low-density non-crystalline InGaZnO4 (mass density 4.75 g/cm³), O atom (bonded to 1 In, 1 Ga and 2 Zn; 3.06 Å from the defect) at an O vacancy (charge +2; the missing O was bonded to 1 In and 2 Ga; nearest metals In at 2.0 Å, Ga at 2.7 Å, Ga at 3.0 Å, Ga at 3.2 Å and Ga at 3.7 Å) by LAK on r2SCAN geometries (remark: such values missed their lab check; a learned potential made the glass; includes a lasting rearrangement of the glass) => ¹⁷O quadrupolar coupling constant C_Q 3.89 MHz
low quartz (SiO2), As substitutional on Si next to an O-site vacancy, charge 0, spin 1/2, about C1 symmetry, nucleus: O with 1 Si at 1.62 Å and 1 As at 1.77 Å, 3.42 Å from the atom with the most spin by PBEsol on HSE06 geometries => isotropic ¹⁷O HFCC 7.78 MHz, anisotropic ¹⁷O hyperfine coupling constant b (A∥ = a + 2b) -2.40 MHz, ¹⁷O CQ -6.93 MHz, ∫(ρ↑ − ρ↓) dV over the atom's Voronoi cell 0.013 electrons